Simulation summary

MoO2Br2 adsorbed on Mo(321) already carrying 12.6 NH adsorbates per square nanometre, periodic surface cell of 1.11 square nanometres by rev-vdW-DF2 (remark: it may split as it lands; a ligand has nearly left the adsorbed molecule) => total net Bader charge summed over the adsorbate atoms -1.16 e, change in surface work function after adsorption 1.24 eV, highest harmonic vibrational frequency of the adsorbate 899 1/cm
bare Ge(100) p(2×2) surface with tilted dimers, I atom (in I2Si; bonded to Si, and to Ge of the surface; one of 2 alike) of reacted SiI4 (split into I2Si (on Ge) and 2 × I (on Ge)), 0.78 nm⁻² coverage by r²SCAN on r²SCAN+rVV10 geometries (remark: other products may be lower) => Q_Bader of I (ground state) -0.33 e, final-state Bader charge of I, including the core-hole charge 0.12 e, gain in QTAIM electron population of the adsorbate due to the core hole (exaggerates the charge transfer) 0.39
monoclinic hafnium dioxide, (N_O–Li_i) defect complex, charge +1, spin 1/2, on the O site with 3 Hf at a mean 2.08 Å, about C1 symmetry, nucleus: O with 3 Hf at 2.05 to 2.14 Å, 2.81 Å from the atom with the most spin by r²SCAN on HSE06 geometries (remark: this charge is never the stable one; in a test radical the isotropic part was over 25% off the all-electron value) => isotropic hyperfine parameter a for ¹⁷O -11.1 MHz, anisotropic ¹⁷O hyperfine coupling constant b (A∥ = a + 2b) -6.33 MHz
4H-carborundum in #186, (Ti_Si–C_i) defect complex, 4H polytype, charge -2, on the Si site with 4 C at 1.88 to 1.89 Å and the C site with 4 Si at 1.88 to 1.90 Å, atom: Si with 5 C at 1.85 to 1.95 Å, 1.9 Å from the defect by r²SCAN ΔSCF (remark: such values missed their lab check; the frozen core may make Si's shifts 10 to 20% too large) => Si 2p XPS chemical shift vs. the equivalent site in the defect-free crystal -1.26 eV, Si 2p BE shift referenced to the mean over Si sites in the pristine host -1.24 eV, Si 2p initial-state CLS vs. the equivalent site in defect-free bulk -1.13 eV, final-state contribution to the Si 2p core-level shift relative to the same site in the perfect crystal -0.13 eV